| crystal | system | method | remark | q$_{Bader}$(H) [e] |
|---|---|---|---|---|
| interstitial H in amorphous InGaZnO4 of low density (4.75 g/cm³) | charge 0, with H bonded to Zn at 1.68 Å, Ga at 1.95 Å, and 2.62 Å from the nearest O | r²SCAN | a learned potential made the glass | -0.29 |